Computed values

Task: estimate the G0W0@ωB97X-D3(BJ)//ωB97X-D3(BJ) result for gaseous Pd(OH)(dmap) (name: (1-dimethylamino-2-propoxo)(hydroxo)palladium) (remark: not checked against measurements).
Answer: binding energy of occupied level 13 counted down from the HOMO, degenerate levels counted once 14.5 eV, binding energy of occupied level 14 counted down from the HOMO, degenerate levels counted once 15.0 eV, binding energy of occupied level 15 counted down from the HOMO, degenerate levels counted once 15.0 eV, binding energy of occupied level 16 counted down from the HOMO, degenerate levels counted once 15.7 eV, binding energy of occupied level 17 counted down from the HOMO, degenerate levels counted once 16.5 eV and binding energy of occupied level 18 counted down from the HOMO, degenerate levels counted once 17.1 eV

Task: estimate the r2SCAN+rVV10 result for a shorted capacitor of polar (Pca21) Hf0.5Zr0.5O2 (001) between Ti-ended TiN(111) electrodes (8 cation planes thick, ordered alloy, rock-salt TiN strained to fit the film, abrupt single-domain model, polarization counted from cubic fluorite, with 1/2 F added for each outermost cation at its top interface, at the top electrode) (remark: this method missed its lab check; sensitive to spin; includes any change in the interface's bonding).
Answer: change in the interfacial barrier EC − EF on ferroelectric switching (P away from minus toward the electrode) -0.14 eV and effective electrode screening length (λ_eff) -0.012 Å

Task: estimate the rev-vdW-DF2//r2SCAN+rVV10 result for the reaction Ga* + F* + C2H6(g) → Ga(C2H5)* + HF(g) at a top Ga atom (originally bonded to 3 N and 3 F) on GaN(0001) with F at three quarters of a monolayer relative to the top Ga layer (1.40 nm² cell) (remark: not checked against measurements; the polar slab has an unscreened field).
Answer: ligand uptake energy (negative = exothermic) 0.75 eV

Q: What does LAK on r2SCAN geometries give for an In atom (bonded to 5 O at 2.06 to 2.24 Å) in amorphous InZnO_x (In/Zn = 1/3) (defect-free, quenched sample 6) (remark: such values missed their lab check, which had only other elements; a learned potential made the glass)?
A: The ¹¹⁵In quadrupolar coupling constant C_Q is -219 MHz.

Q: What does transition-state theory on r2SCAN+rVV10 with PBEsol's prefactor give for a Ta monomer on Ru(10-10) (remark: this method missed its lab check on barriers; the slab's magnetism may be an artefact)?
A: The single-path hopping rate in the second most favourable direction at 25 °C is 3.7e-14 s⁻¹, the single-path hopping rate in the second most favourable direction at 100 °C is 5.1e-09 s⁻¹, the single-path hopping rate in the second most favourable direction at 250 °C is 0.0037 s⁻¹ and the single-path hopping rate in the second most favourable direction at 400 °C is 6.5 s⁻¹.

Q: What does ωB97M-V/SMD//B3LYP-D4 give for the second transition state in the aqueous cleavage of the Ti-N bond of TiF3-NHTi(OH)3 (a cluster model of the oxidised surface of a nitride of Ti) by HF2⁻ (3 further explicit waters, etchant at 1 mol/L, a path on which the metal first binds the new group; at this point: Ti-N breaks)?
A: The Wiberg bond order between the central Ti and the leaving N is 0.06, the IAO atomic charge at the Ti centre is 1.60 e and the intrinsic atomic orbital (IAO) charge of the departing nitrogen is -0.88 e.

Q: What does PBEsol give for diffusion of the pair of substitutional Ti and a vacancy on Al sites along the Σ11 (113)[1-10] symmetric tilt grain boundary in L12 Al3Sc (remark: not checked against measurements; not relaxed in its magnetic state; a lower path may exist)?
A: The Em along [1-10] is 0.96 eV, the Em along [33-2] is 1.40 eV, the lowest activation energy for migration along the boundary minus that in the bulk is -0.13 eV and the migration barrier in the easiest direction minus the bulk's, plus the segregation energy is -0.41 eV.

Task: estimate the rev-vdW-DF2 result for SiH2Br* → SiH2* + Br* on the Sc/Si-terminated ScSi(010) surface (lattice constants c < a < b) (remark: not checked against measurements; a bond is so stretched that an adsorbate may be little more than its pieces).
Answer: ΔE of reaction with adsorbates at infinite separation -0.71 eV